DFT results

Q: What does r2SCAN+rVV10 give for Cu3Nb2N3S [Cmcm]?
A: The calculated band gap is 0.0 eV.

Task: estimate the r2SCAN+rVV10 result for Mg3BiO5 [P-1, no. 2].
Answer: calculated band gap 1.6 eV

Task: estimate the DFT (r2SCAN) result for HgBaRbSb [P4/nmm, no. 129].
Answer: calculated band gap 1.1 eV

Q: What does hybrid DFT (HSE06) give for SnNi2O4 [Fd-3m, no. 227]?
A: The calculated band gap is 2.2 eV.

Task: estimate the r2SCAN+rVV10 result for TiCuSe2 [P3m1, no. 156].
Answer: calculated band gap 0.0 eV

Task: estimate the DFT (r2SCAN) result for Ti2VGa [Fm-3m].
Answer: calculated band gap 0.0 eV

Task: estimate the DFT (r2SCAN) result for BeMg2O3 [Pmn2_1, no. 31].
Answer: calculated band gap 5.2 eV

Q: What does r2SCAN+U give for Fe7Co3SbO16 [P6_3mc, no. 186]?
A: The calculated band gap is 1.3 eV.